DFT results

C2H18CdN2O12S2 (No. 2); HSE06+D3; calculated lowest direct band-gap energy E_dir: 6.836 eV
HP1-SiS2; GLLB-SC; calculated lowest direct band-gap energy E_dir: 5.697 eV
Cu2CdO4 (I41/a), +3% biaxial strain in the (001) plane; DFT (r2SCAN); calculated lowest direct band-gap energy E_dir: 0.515 eV
Ti2N2S (No. 36), ε_[001] = -1%, uniaxial; DFT (LDA); calculated lowest direct band-gap energy E_dir: 1.266 eV
V2MoO8 (No. 12); hybrid DFT (HSE06); calculated lowest direct band-gap energy E_dir: 1.826 eV
Li7SbO6 (No. 146); PBE0; calculated lowest direct band-gap energy E_dir: 6.465 eV
Y2In4O9 (Cm), +1% biaxial strain in the (001) plane; SOGGA; calculated lowest direct band-gap energy E_dir: 1.552 eV
ZrSn2S4Se2 (No. 12), under biaxial strain of -1.5% in the (001) plane; HSE06+D3; calculated lowest direct band-gap energy E_dir: 1.375 eV; E_strained − E_unstrained: 5.127 meV per atom; average in-plane normal stress (+ tensile, − compressive): -2.242 GPa
K2MgIBr3 (No. 71), at 1.5 gigapascals; MGGAC; calculated lowest direct band-gap energy E_dir: 5.362 eV
Cd2Hg5S4Se3 (No. 160); hybrid DFT (HSE06); calculated lowest direct band-gap energy E_dir: 0.370 eV
Mg2PN3 (No. 36), ε_[010] = +2.4%, uniaxial; RS-DDH; calculated lowest direct band-gap energy E_dir: 6.343 eV
Bi2YInO6 (No. 7), under biaxial strain of +1.2% in the (001) plane; hybrid DFT (HSE06); calculated lowest direct band-gap energy E_dir: 4.316 eV